DFT results

the RPA on formation and cohesion (on r2SCAN's orbitals) predicts that B6GaTi4 (Cmmm) (remark: from hcp Ti) has a RPA energy of formation ΔE_f of -0.89 eV atom⁻¹. the RPA on formation and cohesion (on r2SCAN's orbitals) predicts that powellite (CaMoO4) has a RPA energy of formation ΔE_f of -2.63 eV atom⁻¹ and a cohesive energy E_coh from ACFDT-RPA of 5.58 eV atom⁻¹. In the lab, CaMoO4 (I41/a) shows a formation enthalpy of -1541.4 kJ/mol (single crystal, 298 K). the RPA on formation and cohesion (on r2SCAN's orbitals) predicts that CN2TaTi2 (Immm) (remark: from hcp Ti) has a RPA energy of formation ΔE_f of -1.35 eV atom⁻¹. the RPA on formation and cohesion (on r2SCAN's orbitals) predicts that ScPd4Ga3 (R3) has a RPA energy of formation ΔE_f of -0.82 eV atom⁻¹ and a cohesive energy E_coh from ACFDT-RPA of 4.12 eV atom⁻¹. the RPA on formation and cohesion (on r2SCAN's orbitals) predicts that antifluorite Ir2P has a RPA energy of formation ΔE_f of -0.33 eV atom⁻¹ and a cohesive energy E_coh from ACFDT-RPA of 6.27 eV atom⁻¹. the RPA on formation and cohesion (on r2SCAN's orbitals) predicts that LaNi6Si4 (P-6m2) has a RPA energy of formation ΔE_f of -0.54 eV atom⁻¹. the RPA on formation and cohesion (on r2SCAN's orbitals) predicts that La2PdAs2 (P63/mmc) (remark: from grey As) has a RPA energy of formation ΔE_f of -1.46 eV atom⁻¹. the RPA on formation and cohesion (on r2SCAN's orbitals) gives CrTaTi (Imma) (remark: from hcp Ti) a RPA energy of formation ΔE_f of 0.04 eV atom⁻¹. the RPA on formation and cohesion (on r2SCAN's orbitals) gives Al2S3 (R-3c) a RPA energy of formation ΔE_f of -1.33 eV atom⁻¹ and a cohesive energy E_coh from ACFDT-RPA of 4.26 eV atom⁻¹. Experimentally, Al2S3 (P61) has a formation enthalpy of -724 kJ/mol (single crystal, 298 K) and a cohesive energy of 4.59 eV per atom (heats of formation). the RPA on formation and cohesion (on r2SCAN's orbitals) predicts that LiCu2NbS4 (I-4) has a RPA energy of formation ΔE_f of -0.83 eV atom⁻¹ and a cohesive energy E_coh from ACFDT-RPA of 4.06 eV atom⁻¹. the RPA on formation and cohesion (on r2SCAN's orbitals) predicts that Co9S8 (Fm-3m) (remark: from ferromagnetic hcp Co) has a RPA energy of formation ΔE_f of -0.39 eV atom⁻¹. When Co9S8 (Fm-3m) is measured, the formation enthalpy is -197 kcal/mol (298 K). the RPA on formation and cohesion (on r2SCAN's orbitals) gives Br2O5 (P21/c) a RPA energy of formation ΔE_f of 0.37 eV atom⁻¹ and a cohesive energy E_coh from ACFDT-RPA of 1.72 eV atom⁻¹.